DFT results

| Formula | System | Functional | Remark | Cl-Ta bond distance [Å] | Cl(adsorbate)-Hf(surface) bond distance [Å] | Height along the surface normal, measured from the adsorbate-free slab's topmost heavy atom [Å] |
|---|---|---|---|---|---|---|
| a-HfO2 (6.7 F/nm²) | Cl atom (bonded to Ta, and to Hf of the surface; one of 2 alike) of intact adsorbed TaCl5, adsorbed at a surface density of 0.84 × 10¹⁴ per cm² | r2SCAN+rVV10 | one small patch, and a learned potential made the glass; the surface is metastable, as it has a lower form | 2.45 | 2.74 | -0.8 |